DFT results

Crystal; Space group; System; Functional; Remark; Result
BaPd₂Bi₃; R3̄m; neutral Hᵢ, 24-atom supercell, elemental reference states; hybrid DFT (HSE06); doubtful: it includes the strain energy of another functional's geometry; formation energy 1.5 eV
NbMoSe₃Te; Pmn2₁; 2D slab, 2-layer; MS-PBEl; doubtful; workfunction 5.4 eV